First-principles data

Crystal & Space group & Theory & Root-mean-square Fermi velocity [10⁵ m/s] & Plasma frequency along a [eV] & Plasma frequency along b [eV] & Plasma frequency along c [eV] \\
\hline
Cu$_2$Pd$_6$Mg & P4$_2$/mnm & DFT (r2SCAN) & 4.07 & 4.44 & 4.44 & 4.57 \\
SnZrSc & P6$_3$/mmc & DFT (r2SCAN) & 3.12 & 2.56 & 2.56 & 4.65 \\